First-principles data

gas-phase dissociation ZnMe2(NHMe2) → ZnMe(NHMe2) + CH3 by CCSD(T)//ωB97X-D3(BJ) (remark: not checked against measurements) → bond dissociation energy at 0 K 3.22 eV
gas-phase dissociation BCl2(NHtBu) → BCl(NHtBu) + Cl by CCSD(T)//ωB97X-D3(BJ) (remark: not checked against measurements) → bond dissociation energy at 0 K 5.09 eV
gas-phase dissociation SbH2(OSiMe3) → SbH2 + OSiMe3 by r2SCAN-D4//ωB97X-D3(BJ) (remark: not checked against measurements) → bond dissociation energy at 0 K 3.20 eV
gas-phase dissociation BCl2(hfac) → BCl(hfac) + Cl, hfac: hexafluoroacetylacetonato by r2SCAN-D4//ωB97X-D3(BJ) (remark: not checked against measurements) → bond dissociation energy at 0 K 2.59 eV
the gas-phase dissociation Fe(CO)3(PF3) → Fe(CO)3 + PF3 by B2GP-PLYP-D3(BJ)//ωB97X-D3(BJ) (remark: not checked against measurements; a ground state's spin is unsure; spin-contaminated) → bond dissociation energy at 0 K 1.85 eV